First-principles data

1. otherwise H-passivated 3C-SiC(001)-2×1, reaction H(g) + F* → HF(g) (abstraction by a radical) at a surface Si atom, H* on an Si next to the site, 1.52 nm² cell: rev-vdW-DF2//r²SCAN+rVV10 (remark: not checked against measurements) ΔE_rxn from the separated reactants to the separated products 0.10 eV
2. the reaction Al(CH3)2ClI* → Al(CH3)2I* + Cl* on Al/Cu-terminated θ-CuAl2(101): rev-vdW-DF2 (remark: this method puts whole depositions too far uphill; an adsorbate has partly split) energy of reaction with all species adsorbed separately -0.22 eV
3. the reaction TiCl3* → TiCl2* + Cl* on Si/Ti-terminated Ti5Si3(0001): RPBE//rev-vdW-DF2 (remark: this method puts whole depositions too far uphill; the program warned about an electronic state) energy of reaction with all species adsorbed separately -0.45 eV
4. CH2NH2(ads) → CH2(ads) + NH2(ads) on Ni2Al3(10-11) with Al termination: RPBE//rev-vdW-DF2 (remark: not checked against measurements) energy of reaction with all species adsorbed separately -1.17 eV
5. otherwise H-terminated Ge(001)-(2×1), reaction SiCl3* + H* → SiCl2* + HCl(g) (elimination from an adsorbed fragment; the group's Cl leaves with the other site's H, and its Si atom bonds to that site) at neighbouring atoms of two dimers in one row (Ge-SiCl3 and Ge-H), in-plane supercell area 2.56 nm²: r²SCAN+rVV10 (remark: not checked against measurements) reaction energy to the separated products 1.92 eV, energy of reaction to the adsorbed products (desorption not included) 1.62 eV, desorption energy of the gaseous product 0.29 eV
6. adsorbed AlH2I → adsorbed AlH2 + adsorbed I on η2-CuAl(001) with Al/Cu termination, lattice axes labelled so that b < c < a: RPBE//rev-vdW-DF2 (remark: this method puts whole depositions too far uphill) energy of reaction with all species adsorbed separately 0.08 eV
7. Ti(0001) with 3.4 Br per nm² on its terrace, etch step *TiBr2 + *Br → TiBr3(g) (the Ti is an adatom, and takes Br from the terrace), 1.19 nm² cell: rev-vdW-DF2//r²SCAN+rVV10 (remark: not checked against measurements; its electronic state is in doubt; r2SCAN+rVV10's magnetism here may be an artefact) ΔE_rxn before desorption of the products 0.07 eV
8. otherwise uncovered AlN(10-10), reaction Zn(C2H5)2(g) + NH2* → NH(ZnC2H5)* + C2H6(g) (exchange with a surface group; the two bonds swap partners) at a surface Al atom, with H bound to one N next to the site, in a cell of 1.23 nm²: r²SCAN+rVV10 (remark: not checked against measurements) ΔE_rxn (separated reactants → separated products) -1.85 eV, pre-desorption reaction energy E_rxn (vs. separated reactants) -2.35 eV, desorption energy of the gas-phase product 0.51 eV
9. Al(C2H5)F* → Al(C2H5)* + F* over the clean Al-terminated D023-ZrAl3(110) surface: optB88-vdW//rev-vdW-DF2 (remark: this method puts whole depositions too far uphill) energy of reaction with all species adsorbed separately 0.20 eV
10. conversion of adsorbed N2O to adsorbed NO plus adsorbed nitrogen on Ru(0001) covered beforehand by 1.3 DMPD per nm², 1.59 nm² cell, dmpd: 2,4-dimethylpentadienyl: rev-vdW-DF2 (remark: not checked against measurements) energy of reaction with all species adsorbed separately -2.11 eV
11. H2O* + I* → HI* + OH* on CoSi2(110) (Co/Si termination): optB88-vdW//rev-vdW-DF2 (remark: not checked against measurements) energy of reaction with all species adsorbed separately 0.40 eV
12. 4H-SiC(000-1) surface covered with H atoms, reaction Cl(g) + H* → HCl(g) (abstraction by a radical) at a surface C atom, A_cell = 0.98 nm²: rev-vdW-DF2//r²SCAN+rVV10 (remark: not checked against measurements) ΔE_rxn (separated reactants → separated products) -0.19 eV
13. the reaction Ti(CH3)Cl3* + H* → TiCl3* + CH4* on Si/Ti-terminated C54-TiSi2(131) (axes a < b < c): rev-vdW-DF2 (remark: this method puts whole depositions too far uphill) energy of reaction with all species adsorbed separately -1.20 eV
14. borosilicate glass with a 4:15 molar ratio of boron to silicon (model composition Si30B8O72), reaction Si-O + NH3 → Si-NH2 + H-O of one molecule with one Si-O bond, attack at the Si of one SiO4 unit, 1.61 Å bond taken as typical, leaving O shared by 2 Si with a bridging angle of 148°: rev-vdW-DF2 on r²SCAN+rVV10 geometries (remark: the same calculation in r2SCAN+rVV10 missed its lab check on reaction energies; the glass is a bond-switching model) reaction energy relative to the gas-phase molecule and the pristine glass (negative = exothermic) 0.98 eV
15. the reaction CCHCHC(C)C* → CCHCHCC* + C* on Ir(211) precovered with 3.7 O per nm², 1.09 nm² cell: optB88-vdW//rev-vdW-DF2 (remark: not checked against measurements) energy of reaction with all species adsorbed separately 0.01 eV
16. the reaction CoCl2* → CoCl* + Cl* on Al/Co-terminated CoAl(110) precovered with 3.3 CH3CH(CH2)CH3 per nm², 0.91 nm² cell: optB88-vdW//rev-vdW-DF2 (remark: this method puts whole depositions too far uphill) energy of reaction with all species adsorbed separately -1.02 eV
17. SiH2* dissociation to SiH* + H* at the (111) surface of platinum: optB88-vdW//rev-vdW-DF2 (remark: not checked against measurements) energy of reaction with all species adsorbed separately -0.76 eV
18. Rh(CH2CHCH)(CO)2* dissociation into Rh(CO)2* and CH2CHCH* on Rh(100): rev-vdW-DF2 (remark: this method puts whole depositions too far uphill) energy of reaction with all species adsorbed separately -0.27 eV
19. bare alpha-Al2O3(0001), ligand transfer O* + BF3 → O-BF2* + F*, which hands F to a top Al atom (originally bonded to 3 O), 1.37 nm² slab cell: r²SCAN+rVV10 (remark: not checked against measurements; other bonds change too) energy of reaction, separated reactants to product -2.55 eV
20. otherwise clean GaN(10-10), reaction H2O(g) + H* → OH* + H2(g) (exchange with a surface group; the molecule's H atom bonds to the surface group's H atom, and the rest of the molecule stays on the surface) at a surface Ga atom, 1.32 nm² cell: r²SCAN+rVV10 (remark: not checked against measurements) ΔE_rxn from the separated reactants to the separated products -0.57 eV
21. bare β-Si3N4(0001), etch step F2(g) → 2 F (each on 1 Si) (F2 breaking its F-F bond), 1.50 nm² cell: r²SCAN+rVV10 (remark: not checked against measurements; the surface is metastable, as it has a lower form) relative energy of the product (separated reactants = 0) -9.04 eV
22. reaction HfHCpCl2* → HfHCpCl* + Cl* on Hf/N-terminated HfN(100): RPBE//rev-vdW-DF2 (remark: this method puts whole depositions too far uphill) energy of reaction with all species adsorbed separately -0.07 eV
23. Si(001)-2×1 topped by a layer of Ge and otherwise clean, reaction SbH* → Sb* + H* (decomposition of an adsorbed fragment; the group's H moves to a surface Ge atom that is bonded to its site) bridging neighbouring atoms of two dimers in one row (Ge and Ge), A_cell = 2.36 nm²: HSE06-D3(BJ)//r²SCAN+rVV10 (remark: not checked against measurements; a state with two lone dangling bonds may have a lower, spin-polarized form) reaction energy -0.15 eV
24. Co(CO)4* + O* -> Co(CO)3* + CO2* on Co (0001): rev-vdW-DF2 (remark: this method puts whole depositions too far uphill; a ligand is bound by another atom than usual) energy of reaction with all species adsorbed separately 1.12 eV
25. hydroxylated anatase TiO2(001), OH_t density = 4.7 nm⁻² (t = terminal), reaction O-H* + ZrCp(NMe2)3 → O-Zr(C5H5)(NMe2)2* + HNMe2 (first ligand exchange), in-plane supercell area 1.28 nm²: rev-vdW-DF2//r²SCAN+rVV10 (remark: not checked against measurements) ΔE_rxn from the separated reactants to the separated products -1.31 eV, energy of the separated products relative to the separated reactants, at the best site found -1.68 eV, pre-desorption reaction energy, from separated reactants to adsorbed products -1.44 eV, desorption energy of the gaseous product 0.13 eV
26. adsorbate-free InAs(001)-β2(2×4), reaction PH2C(CH3)3(g) → PHC(CH3)3* + H* (dissociative adsorption) at the two atoms of one dimer (bare As and bare As), top-layer dimer, 2.96 nm² cell: rev-vdW-DF2//r²SCAN+rVV10 (remark: not checked against measurements) product energy referenced to the separated reactants -0.20 eV
27. hydroxylated rutile SnO2(110), with 4.7 terminal OH and 4.7 bridging OH per nm², reaction O-Sn(iPr)(NMe2)2* + H2O → O-Sn(iPr)(NMe2)(OH)* + HNMe2 (co-reactant's ligand exchange; following O-H* + Sn(iPr)(NMe2)3 → O-Sn(iPr)(NMe2)2* + HNMe2; the grafted Sn is bonded to one O of the surface), 1.29 nm² cell: RPBE//r²SCAN+rVV10 (remark: not checked against measurements; other bonds change too; sensitive to the slab's thickness) ΔE_rxn from the separated reactants to the separated products -0.69 eV, pre-desorption reaction energy, from separated reactants to adsorbed products -0.30 eV, desorption energy of the gaseous product -0.39 eV
28. bare monoclinic ZrO2(-111), etch step *ZrCl + *O + HCl(g) → *ZrCl-Cl + *O-H, where Cl is shared with Zr (HCl splitting its H-Cl bond; once the site has reacted with 1 HCl), 1.33 nm² cell: RPBE//r²SCAN+rVV10 (remark: not checked against measurements) energy of reaction, separated reactants to product 0.11 eV
29. Si3H8* → SiH3SiH2SiH2* + H* on Si-terminated PtSi(011) (b < a < c) with 5.1 F nm⁻² preadsorbed, slab cell with a surface area of 1.58 nm²: r²SCAN+rVV10//rev-vdW-DF2 (remark: not checked against measurements; it may split as it lands) energy of reaction with all species adsorbed separately -0.01 eV
30. reaction Al(EtCp)Cl* → Al(EtCp)* + Cl* on Al/Ru-terminated RuAl(110): RPBE//rev-vdW-DF2 (remark: this method puts whole depositions too far uphill; an adsorbate's ring lies on the surface, and has nearly left its metal) energy of reaction with all species adsorbed separately -0.15 eV
31. (110) surface of silicon with one H atop every top-layer Si atom, etch step (*Si)(*SiH)Si(OH)2 + OH(g) → (*SiH)Si(OH)3 + *Si• (OH• breaking the Si-Si back bond; once the site has reacted with 1 H2O), 1.25 nm² slab cell: HSE06-D3(BJ)//r²SCAN+rVV10 (remark: not checked against measurements) energy of reaction, separated reactants to product -3.37 eV
32. diamond(111), with one H on each top C atom, etch step (*C)3CH + OH(g) → (*C)3C• + H2O(g) (OH• taking H), 0.88 nm² cell: r²SCAN+rVV10 (remark: not checked against measurements) ΔE_rxn (separated reactants → separated products) -0.88 eV, energy of the adsorbed product state with respect to the separated reactants -1.21 eV, product desorption energy 0.34 eV